galena (PbS) / r2SCAN+D4 / low-frequency dielectric constant: 257.0; vs expt.: static permittivity = 174.4 (NaCl type)